Computed values

ωB97M-V/SMD//B3LYP-D4 with 12 explicit outer waters gives the aqueous half-reaction [Mn(OH)4(H2O)2]⁻ + H⁺ + e⁻ ⇌ [Mn(OH)3(H2O)2]⁻ + H2O (remark: the method's mean absolute error on like measurements is 0.19 V) a standard reduction potential vs. SHE of 0.51 V.
PBE0-D3(BJ)/SMD//B3LYP-D4 with no outer waters and a literature proton hydration energy gives the aqueous half-reaction [Ir(OH)6]²⁻ + e⁻ ⇌ [Ir(OH)6]³⁻ (remark: the same calculation in ωB97M-V/SMD missed its lab check; the method's mean absolute error on like measurements is 0.38 V) a standard reduction potential vs. SHE of -1.15 V.
PBE0-D3(BJ)/SMD//B3LYP-D4 with 12 explicit outer waters gives the aqueous half-reaction [Fe(CN)(H2O)5]²⁺ + e⁻ ⇌ [Fe(CN)(H2O)5]⁺ (ligand, in any protonation state: cyanide) (remark: the method's mean absolute error on like measurements is 0.19 V; a structure keeps a stray imaginary mode) a standard reduction potential vs. SHE of 0.84 V.
ωB97M-V/SMD//B3LYP-D4 with no outer waters and a literature proton hydration energy predicts that the aqueous half-reaction [Cu(C3H10N2)(H2O)3]²⁺ + e⁻ ⇌ [Cu(C3H10N2)(H2O)]⁺ + 2 H2O (ligand, in any protonation state: 1,3-diaminopropane) (remark: this method missed its lab check; the method's mean absolute error on like measurements is 0.49 V; a structure keeps a stray imaginary mode) has a standard reduction potential vs. SHE of 0.40 V.
LC-ωPBE-D3(BJ)/SMD//B3LYP-D4 with no outer waters and a literature proton hydration energy predicts that the aqueous half-reaction [MoOF5]⁻ + e⁻ ⇌ [MoOF5]²⁻ (remark: the same calculation in ωB97M-V/SMD missed its lab check; the method's mean absolute error on like measurements is 0.44 V) has a standard reduction potential vs. SHE of 0.76 V.
ωB97M-V/SMD//B3LYP-D4 with 12 explicit outer waters plus a DLPNO-CCSD(T) correction found without them predicts that the aqueous half-reaction [PtCl3(OH)2(H2O)]⁻ + 2 H⁺ + 2 e⁻ ⇌ [PtCl3(H2O)]⁻ + 2 H2O (remark: the method's mean absolute error on like measurements is 0.09 V; a species may have a lower form) has a standard reduction potential vs. SHE of 1.15 V.
r2SCAN-D4/SMD//B3LYP-D4 with no outer waters gives the aqueous half-reaction [MoO2(OH)(H2O)3]⁺ + H⁺ + e⁻ ⇌ [MoO(OH)2(H2O)3]⁺ (remark: the same calculation in ωB97M-V/SMD missed its lab check; the method's mean absolute error on like measurements is 0.26 V) a standard reduction potential vs. SHE of -0.08 V.
PBE0-D3(BJ)/SMD//B3LYP-D4 with no outer waters and a literature proton hydration energy predicts that the aqueous half-reaction [Cu(C2H8N2)2(H2O)2]²⁺ + e⁻ ⇌ [Cu(C2H8N2)2]⁺ + 2 H2O (ligand, in any protonation state: ethylenediamine) (remark: the same calculation in ωB97M-V/SMD missed its lab check; the method's mean absolute error on like measurements is 0.38 V) has a standard reduction potential vs. SHE of -0.36 V.
ωB97M-V/C-PCM//B3LYP-D4 with no outer waters gives the aqueous half-reaction [MoF(OH)3(H2O)2] + H⁺ + e⁻ ⇌ [MoF(OH)2(H2O)3] (remark: the same calculation in ωB97M-V/SMD missed its lab check) a standard reduction potential vs. SHE of -0.36 V.
ωB97M-V/C-PCM//B3LYP-D4 with no outer waters and a literature proton hydration energy gives the aqueous half-reaction [Ru(C5H7O2)(H2O)4]²⁺ + e⁻ ⇌ [Ru(C5H7O2)(H2O)4]⁺ (ligand, in any protonation state: acetylacetonate) (remark: the same calculation in ωB97M-V/SMD missed its lab check; a structure keeps a stray imaginary mode) a standard reduction potential vs. SHE of 0.81 V.
PBE0-D3(BJ)/SMD//B3LYP-D4 with 12 explicit outer waters predicts that the aqueous half-reaction [Te(OH)6] + 2 H⁺ + 2 e⁻ ⇌ [TeO(OH)2(H2O)2] + H2O (remark: the method's mean absolute error on like measurements is 0.19 V) has a standard reduction potential vs. SHE of 0.98 V.
ωB97M-V/SMD//B3LYP-D4 with no outer waters and a literature proton hydration energy gives the redox pair [VOF₂(H₂O)₃]⁺/[VOF₂(H₂O)₃]⁰ (aqueous, n = 1) (remark: this method missed its lab check; the method's mean absolute error on like measurements is 0.49 V) a standard reduction potential vs. SHE of 1.86 V.
PBE0-D3(BJ)/SMD//B3LYP-D4 with no outer waters predicts that the aqueous half-reaction [Sn(H2PO4)(OH)3(H2O)2] + 2 H⁺ + 2 e⁻ ⇌ [Sn(HPO4)(H2O)3] + 2 H2O (ligand, in any protonation state: phosphate) (remark: the same calculation in ωB97M-V/SMD missed its lab check; the method's mean absolute error on like measurements is 0.38 V) has a standard reduction potential vs. SHE of 0.42 V.
PBE0-D3(BJ)/SMD//B3LYP-D4 with 12 explicit outer waters predicts that the aqueous half-reaction [Mn(NH3)3(H2O)3]³⁺ + e⁻ ⇌ [Mn(NH3)3(H2O)3]²⁺ (remark: the method's mean absolute error on like measurements is 0.19 V) has a standard reduction potential vs. SHE of 1.12 V.
ωB97M-V/C-PCM//B3LYP-D4 with no outer waters and a literature proton hydration energy predicts that the aqueous half-reaction [Cu(C2H3N)(H2O)5]²⁺ + e⁻ ⇌ [Cu(C2H3N)(H2O)3]⁺ + 2 H2O (ligand, in any protonation state: acetonitrile) (remark: the same calculation in ωB97M-V/SMD missed its lab check) has a standard reduction potential vs. SHE of 1.14 V.
ωB97M-V/SMD//B3LYP-D4 with no outer waters and a literature proton hydration energy predicts that the aqueous half-reaction [Ti(OH)(H2O)5]³⁺ + e⁻ ⇌ [Ti(OH)(H2O)5]²⁺ (remark: this method missed its lab check; the method's mean absolute error on like measurements is 0.49 V) has a standard reduction potential vs. SHE of 1.45 V.
ωB97M-V/SMD//B3LYP-D4 with no outer waters gives the aqueous half-reaction [MoO(OH)3(H2O)] + H2O + H⁺ + e⁻ ⇌ [Mo(OH)4(H2O)2] (remark: this method missed its lab check; the method's mean absolute error on like measurements is 0.49 V) a standard reduction potential vs. SHE of -0.40 V.
r2SCAN-D4/SMD//B3LYP-D4 with no outer waters gives the aqueous half-reaction [MnO4]⁻ + H⁺ + e⁻ ⇌ [MnO3(OH)]⁻ (remark: the same calculation in ωB97M-V/SMD missed its lab check; the method's mean absolute error on like measurements is 0.26 V) a standard reduction potential vs. SHE of 0.79 V.
LC-ωPBE-D3(BJ)/SMD//B3LYP-D4 with no outer waters predicts that the aqueous half-reaction [RuO2F(OH)2]⁻ + H2O + 2 H⁺ + 2 e⁻ ⇌ [RuF(OH)4(H2O)]⁻ (remark: the same calculation in ωB97M-V/SMD missed its lab check; the method's mean absolute error on like measurements is 0.44 V; a closed shell was kept, though an open one is lower) has a standard reduction potential vs. SHE of 1.23 V.
r2SCAN-D4/SMD//B3LYP-D4 with 12 explicit outer waters predicts that the aqueous half-reaction [MoO2F(OH)(H2O)2] + e⁻ ⇌ [MoOF(OH)3]⁻ + H2O (remark: the method's mean absolute error on like measurements is 0.30 V) has a standard reduction potential vs. SHE of -0.47 V.
PBE0-D3(BJ)/SMD//B3LYP-D4 with no outer waters and a literature proton hydration energy predicts that the aqueous half-reaction [Co(H2O2)(O2)(H2O)4]⁺ + e⁻ ⇌ [Co(HO2)2(H2O)3] + H2O (ligand, in any protonation state: peroxide) (remark: the same calculation in ωB97M-V/SMD missed its lab check; the method's mean absolute error on like measurements is 0.38 V; a ligand is largely a radical, so the oxidation state is only formal) has a standard reduction potential vs. SHE of 0.39 V.
ωB97M-V/SMD//B3LYP-D4 with 12 explicit outer waters predicts that the aqueous half-reaction [CrO3(OH)]⁻ + 2 H2O + 3 H⁺ + 3 e⁻ ⇌ [Cr(OH)4(H2O)2]⁻ (remark: the method's mean absolute error on like measurements is 0.19 V) has a standard reduction potential vs. SHE of 1.38 V.
PBE0-D3(BJ)/SMD//B3LYP-D4 with no outer waters and a literature proton hydration energy predicts that the aqueous half-reaction [Cu(NH2OH)(H2O)5]²⁺ + e⁻ ⇌ [Cu(NH2OH)(H2O)3]⁺ + 2 H2O (ligand, in any protonation state: hydroxylamine) (remark: the same calculation in ωB97M-V/SMD missed its lab check; the method's mean absolute error on like measurements is 0.38 V) has a standard reduction potential vs. SHE of 0.52 V.
r2SCAN-D4/SMD//B3LYP-D4 with 12 explicit outer waters gives the aqueous [SnF(OH)₄(H₂O)]⁻/[SnF(OH)₂]⁻ redox couple (reduction consumes 2 H⁺ and 2 e⁻ and releases 3 H₂O) (remark: the method's mean absolute error on like measurements is 0.30 V) a standard reduction potential vs. SHE of -0.05 V.